Calculated properties

- 4H-polytype SiC, (000-1) surface with bilayer steps, remaining dangling bonds terminated by H, reaction CH3* → CH2* + H* (decomposition of an adsorbed fragment; the group's H moves to a surface Si atom that is two bonds from its site) at two neighbouring atoms of a step's edge (Si-CH3 and bare Si), A = 2.62 nm² per surface cell: ωB97M-V//r²SCAN+rVV10 with a CCSD(T) cluster correction (remark: not checked against measurements) reaction energy 0.43 eV
- pristine W(110), reaction HfCp(NMe2)3 → C11H22HfN3* + H* (by C-H scission; HfCp(NMe2)3 = (cyclopentadienyl)tris(dimethylamido)hafnium) at a full inhibitor layer of ethanol (bound by EtOH → C2H5O* + ½ H2; 6.7 per nm²), A = 1.48 nm² per cell: rev-vdW-DF2//r²SCAN+rVV10 (remark: not checked against measurements; a product has no bond to the surface, and might desorb) ΔE_rxn (separated reactants → adsorbed products) 0.48 eV
- reaction Ti(N(CH3)2)3(NH2)(Cp)* → Ti(N(CH3)2)3(Cp)* + NH2* on N/Ti-terminated TiN(100): r²SCAN+rVV10//rev-vdW-DF2 (remark: this method puts whole depositions too far uphill) ΔEr (each adsorbed species calculated separately) 0.59 eV
- non-crystalline Y2Si2O7, reaction Y-O + HF → Y-F + H-O of one molecule with one Y-O bond, arithmetic mean across 3 typical bonds: r²SCAN on r²SCAN+rVV10 geometries (remark: the same calculation in r2SCAN+rVV10 missed its lab check on reaction energies; a learned potential made the glass; the search is unsure in glasses with a metal; many such bonds gave no path; at some sites the attacked bond doesn't fully break) reaction energy ΔE referenced to the isolated molecule and the bare glass, negative if favorable -0.45 eV
- the reaction SiHOC(CH3)(CHC(CH3)(O))* → SiOC(CH3)(CHC(CH3)(O))* + H* on Ir(211): rev-vdW-DF2 (remark: not checked against measurements) ΔEr (each adsorbed species calculated separately) -1.15 eV
- Mo(NH3)(CO)2* decomposition to Mo(NH2)(CO)2* + H* over Mo/N-terminated β-Mo2N(001): r²SCAN+rVV10//rev-vdW-DF2 (remark: this method puts whole depositions too far uphill; the surface itself rearranges) ΔEr (each adsorbed species calculated separately) -0.44 eV
- the reaction TiBr4* + AlCl2* → AlBrCl2* + TiBr3* on Al-terminated Al3Ti(110): optB88-vdW//rev-vdW-DF2 (remark: this method puts whole depositions too far uphill; the program warned about an electronic state) ΔEr (each adsorbed species calculated separately) 0.03 eV
- SiOCH, modeled as methylated amorphous SiO2 with 2.8 Si-CH3 and 1.4 OH per nm², reaction [C8H17O3P]H* + Ru(EtCp)2 → [C8H17O3P]Ru(EtCp)* + EtCpH (Ru(EtCp)2 = bis(ethylcyclopentadienyl)ruthenium) at a full inhibitor layer of octylphosphonic acid (bound by OctPO3H2 + OH* → PC8H18O3* + H2O; 0.7 per nm²), A = 1.45 nm² per cell: r²SCAN+rVV10 (remark: not checked against measurements; one patch of a glass that a learned potential made; the slab may have a lower form) ΔE_rxn (separated reactants → adsorbed products) 0.17 eV